First-principles data

We ran HSE06@PBE on Li2TaNbO6 [R3] and found that its calculated E_gap is 6.05 eV.